Calculated properties

With PBEsol ΔSCF on r2SCAN+rVV10 geometries, we obtain for a surface O atom (bonded to N and 2 Hf; 0.2 Å below the adsorbate-free surface's top heavy atom) beside reacted XeF2 (split into Xe (with no bond to the surface) and 2 × F (on Hf)) on aminated (001)-oriented monoclinic HfO₂ with surface densities of 3.8 nm⁻² for bridging NH₂ and 3.8 nm⁻² for bridging OH (adsorbed at an areal density of 0.95/nm²) (remark: its lab check passed, but had no case like this; the surface is metastable, as it has a lower form; other products may be lower) an O 1s BE (vs. E_vac of the adsorbate-free surface, one-point calibration to experiment) of 537.51 eV and an O 1s chemical shift referenced to the substrate's own O 1s line of 2.70 eV.